Calculated properties

B3LYP run on Sr2Sc3InO8 in Cm finished: calculated band gap = 5.1 eV
HSE03 run on In1 Mg3 Ni2 Rh2 in Fmmm, ε_biax = +3% in the (100) plane finished: calculated band gap = 0.0 eV
HSE06 run on Be2 Hg1 S4 Zn1 in Cm finished: calculated band gap = 2.8 eV
r2SCAN+rVV10 run on PbCd3Se3Te in Pmm2, -3% biaxial strain in the (010) plane finished: calculated band gap = 1.6 eV